Calculated properties

* AlGa₃In₄N₈ in P3m1: r2SCAN a-axis lattice constant 3.353 Å, c lattice constant 21.96 Å
* MgAl4 in R-3m: LDA density of states within about 0.2 eV of the Fermi energy 0.427 states/eV per atom
* SiO₂ (silica) in C2, Al incorporated on the Si sublattice (site 2 of 4), 25% Al doping: LDA total magnetic moment per cell 1 μB, maximum site-projected spin moment 0.159 μB
* B1 indium nitride (001) surface, 7.0 Å thin film: PBEsol (remark: doubtful) work function Φ 4.36 eV
* Zn2STe in P3m1: WC C44 17.84 GPa
* Al2O3, (100) film, about 12 Å thick, with In for the outermost Al: LAK IP 6.82 eV
* Al₄P₃As in R3m, neutral Al antisite on the P site (site 1 of 3), simulation box of 32 atoms: PBE (remark: doubtful) total magnetic moment per cell 0.222 μB, maximum site-projected spin moment 0.022 μB
* BiCs₁₂Sb₃ in Pm3̄m: PET-OMAD-S+D3(BJ) (machine-learned potential) formation energy per atom -0.48 eV atom⁻¹